Task: estimate the r2SCAN result for LiIrTl2H6 in P-3m1.
Answer: ΔEf -0.17 eV/atom

Task: estimate the PBE result for LuPt₂Sn in P6₃/mmc, hexagonal.
Answer: ΔEf -0.97 eV/atom